When N substituting for O (N_O) in rock salt MgO (charge +4, Cs symmetry) is calculated with HSE06 at r2SCAN's lattice, the mean separation of the defect's nitrogen atom from 2 neighbouring oxygen atoms is 1.361 angstrom.
We ran PBEsol at r2SCAN's lattice on N substituting for O (N_O) in ferroelectric orthorhombic HfO2 (charge +3, at a 3-fold site of O, C1 symmetry) and found that its mean separation of the defect's nitrogen atom from 2 neighbouring oxygen atoms is 1.448 angstrom.